Computed values

(101) surface of α-cristobalite SiO2 with 4.9 Q³ silanols/nm², band of the Si-O stretch of OH bonded to Hf and Si (one mode per cell) at the reacting site after the step Hf-O-H* + SiCl4 → Hf-O-SiCl3* + HCl (earlier: HfCl4 binds at O-H and loses Cl as HCl, then H2O replaces the grafted group's Cl with OH, releasing HCl (three times)), cell covering 1.6 square nanometres
functional: GGA-PBEsol
remark: not checked against measurements; another conformer than in r2SCAN+rVV10; a dipole slope is far from the other methods'; the product may have lower forms; rough, from few k-points
infrared intensity (per cell, summed over both in-plane directions): 250 km/mol